Simulation summary

Compound & Space group & Case & observed & Method & Remark & Result \\
\hline
Cs2InCl5 & P4/mmm & - & - & HSE06 & - & lattice constant a 7.572 Å; lattice constant c 5.208 Å; density 3.103 g/cm³; mean distance to the nearest neighbour 2.816 Å; shortest distance from In to its first shell of neighbours 2.489 Å; longest distance from In to its first shell of neighbours 2.604 Å \\
SiO$_2$ & P2$_1$, No. 4 & - & SiO2 (amorphous): electron mass 0.5 m_e (film, tunnelling effective mass, thermally grown thin oxide, Fowler-Nordheim tunnelling) & MS0 & - & mean electron mass 0.56 electron masses \\
Hf3ZrRu4 & C2/m & - & - & r2SCAN & - & density 12.62 g/cm³; mean distance to the nearest neighbour 2.795 Å; lattice constant a 9.157 Å; lattice constant b 6.471 Å; lattice constant c 10.24 Å; β of the conventional cell 116.6 ° \\
BaSnBi$_2$ & Cmcm, No. 63 & - & - & r2SCAN & doubtful & density of states within about 0.2 eV of the Fermi level 0.399 states/eV per atom \\
Mg$_2$CdZnS$_4$ & P3m1, No. 156 & -1.2% biaxial strain in the (0001) plane & - & HSE06 & - & volume 22.3 Å³ per atom \\
Eu$_4$Sb$_2$O & I4/mmm, No. 139 & +2.4% biaxial strain in the (001) plane & - & SevenNet-l3i5 (machine-learned potential) & - & volume 29.6 Å³ per atom \\
NaTbSe$_2$ & R$\bar{3}$m, No. 166 & - & - & WC & - & largest spin moment on one atom 5.876 μB \\
C$_{26}$H$_{10}$N$_4$S$_4$ & P$\bar{1}$, No. 2 & - & - & rVV10 & doubtful & hole mass (harmonic mean over directions) 3.062 m_e \\
TaW2Mo8 & C2/m & - & - & SevenNet-l3i5 (machine-learned potential) & - & energy of formation -0.09 eV per atom \\
B8 BeSe & - & at 6 GPa & BeSe (zincblende, F-43m) at ambient pressure: smallest direct gap 5.5 eV (direct gap at zone centre) & GW (G₀W₀@r²SCAN) & - & computed smallest direct gap 3.548 eV \\
Pt$_2$Ag$_3$ & I4/mmm, No. 139 & on the lattice of Pt2Pd3 & - & HSE06 & - & computed band gap 0.00 eV \\
33R-SiC & - & -2.4% biaxial strain in the (10-10) plane & - & Vashishta (force field) & - & energy relative to the unstrained cell 16.59 meV/atom; mean in-plane stress, positive in tension -10.98 GPa \\
Rh4NiCu & P3m1 & - & - & PET-OMat-S (machine-learned potential) & - & energy of formation 0.07 eV per atom \\
Ge$_3$C$_2$ & I$\bar{4}$m2, No. 119 & - & - & MS-B86bl & - & computed band gap 0.00 eV \\
NbSBr$_2$ & C2, No. 5 & - & - & r²SCAN+D3(BJ) & - & volume 26.3 Å³ per atom \\
BaAlTe$_2$F & P4/mmm, No. 123 & on the lattice of BaScTe2F & - & TASK & - & density of states within about 0.2 eV of the Fermi level 0.134 states/eV per atom \\
Cs$_2$CuAuCl$_2$Br$_4$ & I4/mmm, No. 139 & -1% uniaxial strain along [100] & - & r2SCAN & doubtful & mean electron mass 0.28 electron masses \\
PtNi$_9$ & P$\bar{6}$m2, No. 187 & spins ferromagnetic & - & PBEsol & - & volume 11.1 Å³ per atom \\
Na$_3$Ca$_3$Sb$_2$Bi & P$\bar{6}$2m, No. 189 & - & - & HSE06 & - & volume 29.5 Å³ per atom \\
La3Mg4Lu & P4/mmm & +0.75% biaxial strain in the (001) plane & - & HSE06 & - & density of states within about 0.2 eV of the Fermi level 0.952 states/eV per atom; energy relative to the unstrained cell 0.518 meV/atom; mean in-plane stress, positive in tension 0.328 GPa \\
NbAu2 & P6/mmm & - & - & PBEsol+DMFT & - & computed band gap 0.00 eV \\
Ti3CrCN & Amm2 & spins parallel & - & PBEsol & - & volume 11.6 Å³ per atom \\
CI$_2$OS & P2$_1$/c, No. 14 & - & - & r²SCAN+D3(BJ) & - & volume 29.2 Å³ per atom \\
SiHBr$_3$ & P6$_3$, No. 173 & at 2 GPa & - & HSE06+D3 & - & computed smallest direct gap 5.897 eV \\